Computed values

With DFT-r2SCAN, we obtain for Ca₂Co₃NiB₄ [C222] a solar absorptivity of a planar surface of 53 %, a localized surface plasmon resonance quality factor −ε1/ε2 at 633 nm of 0.04, a power reflection coefficient at 633 nm of 47 %, a polarization-dependent reflectance difference (633 nm) of 20 points and a ratio of the two largest principal plasma energies (smaller/larger) of 0.98.

With r2SCAN+rVV10, we obtain for YTe₂ [P4/nmm] a solar absorptivity of a planar surface of 53 %, a localized surface plasmon resonance quality factor −ε1/ε2 at 555 nm of 0.00, a power reflection coefficient at 555 nm of 29 %, a T_vis (daylight, 10 nm thick film) of 60 % and a polarization-dependent reflectance difference (555 nm) of 8 points.

Calculations on BaZnAsP [P4/nmm] with r2SCAN+rVV10 yield a solar absorptivity of a planar surface of 54 %, a localized surface plasmon resonance quality factor −ε1/ε2 at 633 nm of 0.00 and a power reflection coefficient at 633 nm of 24 %.

Calculations on TaTeS [P3m1] with r2SCAN+rVV10 yield a solar absorptivity of a planar surface of 55 %, a localized surface plasmon resonance quality factor −ε1/ε2 at 633 nm of 0.00 and a power reflection coefficient at 633 nm of 39 %.

With r2SCAN+rVV10, we obtain for Tl₂InTe₂Se₂ [P4̄m2] a solar absorptivity of a planar surface of 52 %, a localized surface plasmon resonance quality factor −ε1/ε2 at 633 nm of 0.00 and a power reflection coefficient at 633 nm of 38 %.

With DFT-r2SCAN, we obtain for LiCu₂Al [Fm3̄m] a solar absorptivity of a planar surface of 20 %, a localized surface plasmon resonance quality factor −ε1/ε2 at 250 nm of 0.66, a power reflection coefficient at 250 nm of 48 %, a T_vis (daylight, 10 nm thick film) of 56 %, a polarization-dependent reflectance difference (250 nm) of 0 points and a ratio of the two largest principal plasma energies (smaller/larger) of 1.

Calculations on Sr2Mg2Rh [P21/m] with DFT-r2SCAN yield a solar absorptivity of a planar surface of 35 %, a localized surface plasmon resonance quality factor −ε1/ε2 at 633 nm of 0.69, a power reflection coefficient at 633 nm of 58 %, a T_vis (daylight, 10 nm thick film) of 44 %, a polarization-dependent reflectance difference (633 nm) of 19 points and an average interband ε2 from 800 to 2500 nm of 32.5.

Calculations on NiPS [P2₁3] with DFT-r2SCAN yield a solar absorptivity of a planar surface of 52 %, a localized surface plasmon resonance quality factor −ε1/ε2 at 633 nm of 0.00 and a power reflection coefficient at 633 nm of 40 %.

Calculations on SrMg2Pt [Cmcm] with DFT-r2SCAN yield a solar absorptivity of a planar surface of 34 %, a localized surface plasmon resonance quality factor −ε1/ε2 at 633 nm of 0.96, a power reflection coefficient at 633 nm of 65 %, a T_vis (daylight, 10 nm thick film) of 41 %, a polarization-dependent reflectance difference (633 nm) of 18 points and an average interband ε2 from 800 to 2500 nm of 32.2.

With r2SCAN+rVV10, we obtain for Hf3Hg2B4 [P-3m1] a solar absorptivity of a planar surface of 41 %, a localized surface plasmon resonance quality factor −ε1/ε2 at 1064 nm of 0.21, a power reflection coefficient at 1064 nm of 69 %, a T_vis (daylight, 10 nm thick film) of 19 % and a polarization-dependent reflectance difference (1064 nm) of 16 points.

Calculations on NaSb₇Te₂ [R3̄m] with r2SCAN+rVV10 yield a solar absorptivity of a planar surface of 17 %, a localized surface plasmon resonance quality factor −ε1/ε2 at 633 nm of 1.26, a power reflection coefficient at 633 nm of 84 %, a T_vis (daylight, 10 nm thick film) of 13 %, a polarization-dependent reflectance difference (633 nm) of 5 points and an average interband ε2 from 800 to 2500 nm of 121.4.

Calculations on Nb₆NiPd [Pm3̄] with r2SCAN+rVV10 yield a solar absorptivity of a planar surface of 30 %, a localized surface plasmon resonance quality factor −ε1/ε2 at 633 nm of 0.25, a power reflection coefficient at 633 nm of 68 %, a T_vis (daylight, 10 nm thick film) of 12 %, a polarization-dependent reflectance difference (633 nm) of 0 points and an average interband ε2 from 800 to 2500 nm of 79.5.

Calculations on β-lithium aluminide with DFT-r2SCAN yield a solar absorptivity of a planar surface of 40 %, a localized surface plasmon resonance quality factor −ε1/ε2 at 633 nm of 0.00, a power reflection coefficient at 633 nm of 63 %, a T_vis (daylight, 10 nm thick film) of 9 %, a polarization-dependent reflectance difference (633 nm) of 0 points and a ratio of the two largest principal plasma energies (smaller/larger) of 1.

With DFT-r2SCAN, we obtain for LuMgPd₂ [Fm3̄m] a solar absorptivity of a planar surface of 24 %, a localized surface plasmon resonance quality factor −ε1/ε2 at 633 nm of 1.72, a power reflection coefficient at 633 nm of 71 %, a T_vis (daylight, 10 nm thick film) of 51 %, a polarization-dependent reflectance difference (633 nm) of 0 points and an average interband ε2 from 800 to 2500 nm of 13.6.

Calculations on CaAlSi₃ [P3m1] with DFT-r2SCAN yield a solar absorptivity of a planar surface of 48 %, a localized surface plasmon resonance quality factor −ε1/ε2 at 300 nm of 0.11, a power reflection coefficient at 300 nm of 52 %, a T_vis (daylight, 10 nm thick film) of 28 %, a polarization-dependent reflectance difference (300 nm) of 8 points and a ratio of the two largest principal plasma energies (smaller/larger) of 1.

With DFT-r2SCAN, we obtain for MgPdIn [F4̄3m] a solar absorptivity of a planar surface of 16 %, a localized surface plasmon resonance quality factor −ε1/ε2 at 633 nm of 3.87, a power reflection coefficient at 633 nm of 89 % and a T_vis (daylight, 10 nm thick film) of 50 %.

Calculations on Cs₂Au₃Hg [Pmma] with r2SCAN+rVV10 yield a solar absorptivity of a planar surface of 58 %, a localized surface plasmon resonance quality factor −ε1/ε2 at 1064 nm of 0.00, a power reflection coefficient at 1064 nm of 36 %, a T_vis (daylight, 10 nm thick film) of 34 % and a polarization-dependent reflectance difference (1064 nm) of 8 points.

With DFT-r2SCAN, we obtain for SrPt [Cmcm] a solar absorptivity of a planar surface of 55 %, a localized surface plasmon resonance quality factor −ε1/ε2 at 633 nm of 0.00, a power reflection coefficient at 633 nm of 41 % and a T_vis (daylight, 10 nm thick film) of 36 %.

With DFT-r2SCAN, we obtain for Pt₂CdGa [P4/mmm] a solar absorptivity of a planar surface of 38 %, a localized surface plasmon resonance quality factor −ε1/ε2 at 633 nm of 0.05, a power reflection coefficient at 633 nm of 53 % and a T_vis (daylight, 10 nm thick film) of 32 %.

With DFT-r2SCAN, we obtain for SrAl7P [I4mm] a solar absorptivity of a planar surface of 25 %, a localized surface plasmon resonance quality factor −ε1/ε2 at 532 nm of 0.62, a power reflection coefficient at 532 nm of 71 %, a T_vis (daylight, 10 nm thick film) of 10 % and a polarization-dependent reflectance difference (532 nm) of 9 points.

With DFT-r2SCAN, we obtain for SrGa₂ (strontium digallide) [P6/mmm] a solar absorptivity of a planar surface of 53 %, a localized surface plasmon resonance quality factor −ε1/ε2 at 800 nm of 0.00, a power reflection coefficient at 800 nm of 47 %, a T_vis (daylight, 10 nm thick film) of 44 % and a polarization-dependent reflectance difference (800 nm) of 22 points.

With r2SCAN+rVV10, we obtain for NaCdIn₂ [R3̄m] a solar absorptivity of a planar surface of 13 %, a localized surface plasmon resonance quality factor −ε1/ε2 at 633 nm of 2.18, a power reflection coefficient at 633 nm of 86 %, a T_vis (daylight, 10 nm thick film) of 22 % and a polarization-dependent reflectance difference (633 nm) of 2 points.

With r2SCAN+rVV10, we obtain for Zr₂CBi₂ [P3̄m1] a solar absorptivity of a planar surface of 42 %, a localized surface plasmon resonance quality factor −ε1/ε2 at 633 nm of 0.11 and a power reflection coefficient at 633 nm of 57 %.

Calculations on CaPtP [P6̄m2] with DFT-r2SCAN yield a solar absorptivity of a planar surface of 46 %, a localized surface plasmon resonance quality factor −ε1/ε2 at 800 nm of 0.54, a power reflection coefficient at 800 nm of 56 %, a T_vis (daylight, 10 nm thick film) of 58 %, a polarization-dependent reflectance difference (800 nm) of 54 points and a ratio of the two largest principal plasma energies (smaller/larger) of 1.

Calculations on C15 LuRh2 [Fd-3m] with r2SCAN+rVV10 yield a solar absorptivity of a planar surface of 33 %, a localized surface plasmon resonance quality factor −ε1/ε2 at 633 nm of 0.50, a power reflection coefficient at 633 nm of 69 %, a T_vis (daylight, 10 nm thick film) of 18 %, a polarization-dependent reflectance difference (633 nm) of 0 points and an average interband ε2 from 800 to 2500 nm of 61.1.

With DFT-r2SCAN, we obtain for PdPtGa₄ [P4/mmm] a solar absorptivity of a planar surface of 22 %, a localized surface plasmon resonance quality factor −ε1/ε2 at 633 nm of 2.15, a power reflection coefficient at 633 nm of 81 % and a T_vis (daylight, 10 nm thick film) of 47 %.

Calculations on Li8AlN [P3m1] (wavelength: 800, thickness: 10) with DFT-r2SCAN yield a solar absorptivity of a planar surface of 10 %, a T_vis (daylight, 10 nm thick film) of 75 % and a polarization-dependent reflectance difference (800 nm) of 10 points.

Calculations on BaZnSb2 [I4/mmm] with r2SCAN+rVV10 yield a solar absorptivity of a planar surface of 54 %, a localized surface plasmon resonance quality factor −ε1/ε2 at 555 nm of 0.00, a power reflection coefficient at 555 nm of 30 %, a T_vis (daylight, 10 nm thick film) of 51 %, a polarization-dependent reflectance difference (555 nm) of 6 points and a ratio of the two largest principal plasma energies (smaller/larger) of 1.

With r2SCAN+rVV10, we obtain for KNaSn [P63/mmc] a solar absorptivity of a planar surface of 47 %, a localized surface plasmon resonance quality factor −ε1/ε2 at 1064 nm of 4.02, a power reflection coefficient at 1064 nm of 38 %, a T_vis (daylight, 10 nm thick film) of 45 % and a polarization-dependent reflectance difference (1064 nm) of 85 points.

Calculations on SrCu₂As₂ [I4/mmm] with DFT-r2SCAN yield a solar absorptivity of a planar surface of 52 %, a localized surface plasmon resonance quality factor −ε1/ε2 at 555 nm of 0.00, a power reflection coefficient at 555 nm of 48 %, a T_vis (daylight, 10 nm thick film) of 48 %, a polarization-dependent reflectance difference (555 nm) of 40 points and a ratio of the two largest principal plasma energies (smaller/larger) of 1.

Calculations on LiMgGa₂ [I4/mmm] with DFT-r2SCAN yield a solar absorptivity of a planar surface of 17 %, a localized surface plasmon resonance quality factor −ε1/ε2 at 250 nm of 1.64, a power reflection coefficient at 250 nm of 71 %, a T_vis (daylight, 10 nm thick film) of 30 %, a polarization-dependent reflectance difference (250 nm) of 6 points and a ratio of the two largest principal plasma energies (smaller/larger) of 1.

Calculations on CsCl-type CaPd [Pm-3m] with DFT-r2SCAN yield a solar absorptivity of a planar surface of 31 %, a localized surface plasmon resonance quality factor −ε1/ε2 at 633 nm of 1.54, a power reflection coefficient at 633 nm of 75 %, a T_vis (daylight, 10 nm thick film) of 50 %, a polarization-dependent reflectance difference (633 nm) of 0 points and a ratio of the two largest principal plasma energies (smaller/larger) of 1.